r²SCAN gives Hf2Rh3Sn [P-3m1] a states at the Fermi level of 0.60 per eV per atom.
r²SCAN gives In8CuSc2 [P4/mmm, tetragonal] a states at the Fermi level of 0.39 per eV per atom.